SevenNet-l3i5 (machine-learned potential) predicts that orthorhombic Na<sub>4</sub>Mg<sub>2</sub>SeS<sub>3</sub> in Amm2 has an energy per atom referenced to the Fmm2 atomic arrangement of 1.660 meV per atom.